DFT results

We ran RPBE//rev-vdW-DF2 on CCHN adsorbed on Al/Ni-terminated NiAl(110) (remark: the same calculation in rev-vdW-DF2 missed its lab check) and found that its energy of formation from CH₄(g), NH₃(g) and H₂(g) is 4.73 eV.

We ran optB88-vdW//rev-vdW-DF2 on Ir(cyclo[CH2CHCHCHCHCH])(EtCp) adsorbed on Ir(211) (remark: the same calculation in rev-vdW-DF2 missed its lab check) and found that its formation energy with Ir(s), CH₄(g) and H₂(g) as reference states is 8.85 eV.

When MoBr adsorbed on the Mo (111) facet is calculated with rev-vdW-DF2 (remark: this method missed its lab check), the formation energy with Mo(s), HBr(g) and H₂(g) as reference states is -2.21 eV.

We ran r2SCAN+rVV10//rev-vdW-DF2 on Si-terminated IrSi(011) slab (axes b < a < c) carrying adsorbed IrCl(CO)₂ (remark: the same calculation in rev-vdW-DF2 missed its lab check) and found that its formation energy referenced to solid Ir and gas-phase CH₄, H₂O, HCl and H₂ is 1.70 eV.

We ran RPBE//rev-vdW-DF2 on cyclo[C(CH(CH₃)₂)CH₂CH₂CH(CH₃)CH₂CH₂]* on Ru(101̄5) (remark: the same calculation in rev-vdW-DF2 missed its lab check) and found that its ΔEf [CH₄(g)/H₂(g) reference] is 9.21 eV.

When Co(CH₂CHCH)(CO)₃ adsorbed on the CO-precovered (3.8 nm⁻²), Co/Si-terminated CoSi(100) surface (1.56 nm² cell) is calculated with optB88-vdW//rev-vdW-DF2 (remark: the same calculation in rev-vdW-DF2 missed its lab check on clean surfaces), the formation energy taking Co(s), CH₄(g), H₂O(g) and H₂(g) as the reference states is 6.61 eV and the adsorption energy difference from the bare surface (positive if weaker) is -0.16 eV.

When the H2O/2OH defect from one additional water molecule in amorphous In-Ga-Zn-O (cation composition 1:3:6) (at a site beside a void where it rests at charge 0 as two hydroxyls, with O bonded to Zn at 2.02 Å, Zn at 2.12 Å, In at 2.28 Å, and O bonded to Zn at 1.97 Å, Ga at 1.99 Å, Fermi level at the conduction band minimum, against water vapour) is calculated with r2SCAN meta-GGA (remark: a learned potential made the glass; not checked against measurements, and a related check on crystals missed; without dispersion; one site in one model), the formation energy in charge state 0 is -1.26 eV.

When a-InGaZnO₄:O_i (at a site where it rests at charge 0 as a peroxide ion, with O bonded to Ga at 1.98 Å, Zn at 2.23 Å, In at 2.25 Å, and O bonded to Ga at 1.97 Å, Zn at 2.43 Å, Fermi level at the conduction band minimum, against ½O2) is calculated with HSE06 hybrid DFT (remark: a learned potential made the glass; not checked against measurements, and a related check on crystals missed; a single hole may be bound too weakly; one site in one model), the formation energy in charge state -1 is 0.00 eV.